DFT results

[r2SCAN meta-GGA] La2Fe2O3S2 (I4/mmm): net magnetic moment = 0.00 μB per atom
[r2SCAN+rVV10] Fr2CdSnPo4 (C2, monoclinic): net magnetic moment = 0.00 μB per atom
[r2SCANh] cubic CaTiO3 (Pm-3m): net magnetic moment = 0.00 μB per atom
[r2SCAN+rVV10] Y2FeBr2 (P21/m, monoclinic): net magnetic moment = 0.00 μB per atom
[r2SCAN meta-GGA] Li3Al2 (R-3m): net magnetic moment = 0.00 μB per atom
[GGA-PBE] Y3AlO6 (Cmc21): net magnetic moment = 0.00 μB per atom
[r2SCAN+rVV10] TlPaS3 (Pnma): net magnetic moment = 0.00 μB per atom
[r2SCAN meta-GGA] KMn2N2 (I4/mmm, tetragonal): net magnetic moment = 0.00 μB per atom